Task: estimate the r2SCAN+SOC result for the (10-10) facet of AuIn (P63/mmc) (14.9 Å film) (remark: doubtful: it includes the strain energy of another functional's geometry).
Answer: surface energy 0.67 J/m2

Task: estimate the DFT-LDA result for the (100) facet of Cu5Ge (C2/m) (3.8 Å film) (remark: doubtful: it includes the strain energy of another functional's geometry).
Answer: surface energy 1.86 J/m2

Task: estimate the r2SCAN meta-GGA result for the (11-20) surface of FeCoPt (P-6m2) (4.1 Å film).
Answer: surface energy 1.97 J/m2

Task: estimate the MACE-MPA-0 (machine-learned potential) result for the (101) facet of BaPRu (P4/nmm) (14.9 Å film).
Answer: surface energy 0.68 J/m2

Q: What does DFT (PBEsol) give for the (11-20) facet of CIrV2 (P63/mmc) (7.1 Å film)?
A: The surface energy is 3.43 J/m2.

Q: What does r2SCAN+rVV10 give for the (110) surface of Ni2AgCu5 (Pmm2) (4.2 Å film) (remark: doubtful: it includes the strain energy of another functional's geometry)?
A: The surface energy is 1.82 J/m2.

Q: What does DFT (PBEsol) give for the (10-10) facet of NTi3Zn (P63/mmc) (14.7 Å film)?
A: The surface energy is 2.16 J/m2.

Task: estimate the r2SCAN meta-GGA result for the (100) facet of AuCuZr (I4mm) (8.5 Å film).
Answer: surface energy 1.92 J/m2

Q: What does WC give for the (101) facet of rutile vanadium dioxide (4.8 Å film) (remark: doubtful: it includes the strain energy of another functional's geometry)?
A: The surface energy is 1.01 J/m2.

Q: What does r2SCAN+SOC give for the (001) surface of AuAg (Pmma) (10.0 Å film)?
A: The surface energy is 0.91 J/m2.

Task: estimate the PET-OMat-S (machine-learned potential) result for the (100) facet of NNi2Ti6 (C2/m) (15.1 Å film).
Answer: surface energy 2.18 J/m2

Q: What does PBEsol+D3(BJ)-ATM give for the (100) facet of InPt2U2 (P4/mbm) (3.8 Å film) (remark: not the ground state)?
A: The surface energy is 2.27 J/m2.

Task: estimate the SevenNet-l3i5 (machine-learned potential) result for the (111) facet of chromium (Pm-3n) (6.8 Å film).
Answer: surface energy 4.31 J/m2
In the lab, Cr (bcc, Im-3m) shows a mean surface energy of 2.2 J/m².

Q: What does DFT (PBEsol) give for the (100) facet of B2PbSe4 (I422) (7.4 Å film)?
A: The surface energy is 0.23 J/m2.

Task: estimate the r2SCAN+rVV10 result for the (11-20) surface of Mo2CrRuN4 (P3m1) (5.6 Å film).
Answer: surface energy 2.51 J/m2

Q: What does r2SCAN meta-GGA give for the (110) facet of Ru2V3 (P4/mmm) (8.4 Å film)?
A: The surface energy is 2.76 J/m2.